Simulation summary

amorphous HfO2, Sn on Hf's site, mean over sites; HSE (remark: this method failed its lab check; a learned potential made the glass); transition level above valence band (0/-1) 4.44 eV; transition level below conduction band (0/-1) 1.17 eV; transition level above valence band (-1/-2) 3.11 eV; transition level below conduction band (-1/-2) 2.50 eV; transition level above valence band (0/-2) 3.78 eV; transition level below conduction band (0/-2) 1.84 eV